DFT results

Crystal; Space group; System; Method; Remark; Result
scandium monosulfide; P6_3/mmc; Sc-site Y, substitution level 1/18; HSE06; doubtful: it includes the strain energy of another functional's geometry; substitution energy 0.06 eV
tungsten diarsenide; C2/m; As-site Br (6-fold site), 12.5% Br doping; OFR2; -; average DOS within approximately ±0.4 eV of the Fermi level 0.457 states/eV per atom